First-principles data

## GeMnZr (Pnma), (013) surface
r2SCAN results
work function φ: 3.93 eV

## AgNbPd₆ (Cmmm), (001) surface
r2SCAN results
work function φ: 4.58 eV

## CaAu2Si (Cmcm), (110) surface
r2SCAN results
work function φ: 3.39 eV

## CoHfSi (Pnma), (112) surface
r2SCAN results
work function φ: 4.19 eV

## GeNiSb (P2₁/c), (101̄) surface, NM calculation
r2SCAN results
work function φ: 4.60 eV

## OSc₄ (Cmce), (010) surface
r2SCAN results
work function φ: 3.49 eV

## CaPd4P3 (P4/mmm), (101) surface
r2SCAN results
work function φ: 3.18 eV

## Cu₅Ga₃La₂ (Ibam), (321) surface
r2SCAN results
work function φ: 3.82 eV